Calculated properties

- KCl2F (P4/mmm, #123): DD-r2SCANH theoretical smallest direct gap 5.748 eV
- Al2In2P3Sb (Cm, #8), in the In2Al2As3Sb lattice: r2SCAN theoretical smallest direct gap 0.785 eV
- ZrHgSe2 (R3m): PBEsol (remark: doubtful: the gap is so narrow that the bands may be crossed or inverted) theoretical smallest direct gap 0.460 eV
- Ga5InSe5S (Cm, #8), under 2 GPa pressure: HSE06+D3(BJ) theoretical smallest direct gap 1.797 eV
- Hf2Sn3S10 (P-3m1): HSE06+D3(BJ) theoretical smallest direct gap 2.500 eV
- NaAsH2 (Cm, #8): HSE06@PBE theoretical smallest direct gap 2.229 eV
- BaLi2S2 (I4/mmm, #139): r2SCAN0 theoretical smallest direct gap 3.906 eV
- MgCd4S2Se3 (R3m): PBEsol theoretical smallest direct gap 0.793 eV
- CsO3Cl (R3m): HSE06 theoretical smallest direct gap 7.313 eV
- cadmium hafnate (R-3, #148): N12-SX theoretical smallest direct gap 4.942 eV
- NbZrLaO6 (P312, #149): DD-RSH-CAM theoretical smallest direct gap 6.687 eV
- AuK5O2Te (P4/mmm, #123): PBEsol+D3 theoretical smallest direct gap 1.590 eV
- Al2MgTe4 (I-4, #82): HSE06 theoretical smallest direct gap 3.015 eV, hole mass (harmonic mean over directions) 0.407 m_e
- BSi2As (I-42d, #122), -0.75% isotropic strain within the (001) plane: HSE06 theoretical smallest direct gap 0.620 eV, energy relative to the unstrained cell 1.376 meV/atom, mean in-plane stress, positive in tension -1.838 GPa
- AgBS2 (C2/c, #15): HSE06+D3 theoretical smallest direct gap 3.087 eV
- Cs2TeCl2Br4 (I4/mmm, #139): HSE06 theoretical smallest direct gap 3.177 eV, hole mass (harmonic mean over directions) 1.534 m_e